Computed values

LaRh2PtB (P4/mmm) by OFR2 → density of states within about 0.2 eV of the Fermi energy 0.199 states/eV per atom